Computed values

Calculations on Ag7Al3 (C2/m) with r2SCAN yield a density of 8.40 g/cm^3, a ΔE vs. competing phases of 28 meV per atom, an E_coh of 3.12 eV atom⁻¹ and a D(EF) of 0.26 per eV per atom. With r2SCAN, we obtain for Er₂Ni₃Si₅ (erbium nickel silicide) (Ibam) a density of 7.41 g/cm^3, a ΔE vs. competing phases of -14 meV per atom and a D(EF) of 0.24 per eV per atom.